compound  space group  system  theory  specific surface energy [J m⁻²]
TiAgCuAl  #99  (110) facet, 6.0-Å-thick slab  DFT-PBEsol  1.66
ZrTiC2  #166  (11-20) facet, 6.4-Å-thick slab  DFT-r2SCAN  3.27
pseudobrookite-type Sc2TiO5  -  (001) facet, 5.0-Å-thick slab  rigid-ion Morse (force field)  1.49
Rb2TeO2F4  #12  (110) facet, 15.6-Å-thick slab  DFT-HSE06  0.16